First-principles data

| Compound | Symmetry | Case | Functional | Remark | Result |
|---|---|---|---|---|---|
| Cu₂Hf (110) | I4/mmm, #139 | t_film = 4.6 Å | PBEsol | - | theoretical band gap 0.00 eV |
| Ge2Si13C | Cm | Sn substituting for Si (site 13 of 13), 1 in 39 | HSE06 | doubtful: it includes the strain energy of another functional's geometry | energy of substitution 0.63 eV |